Simulation summary

Task: estimate the r2SCAN+U result for La$_{24}$Cu$_{7}$MnO$_{48}$ in C2/m.
Answer: formation energy per atom -3.07 eV per atom

Q: What does r2SCAN meta-GGA give for YNb$_{3}$Se$_{6}$ in P6$_{3}$22?
A: The formation energy per atom is -1.34 eV per atom.

Task: estimate the r2SCAN meta-GGA result for IrSn$_{2}$ in Fm-3m.
Answer: formation energy per atom -0.30 eV per atom

Q: What does r2SCAN meta-GGA give for Rb$_{3}$Cu$_{3}$W$_{2}$S$_{7}$ in P2$_{1}$?
A: The formation energy per atom is -0.86 eV per atom.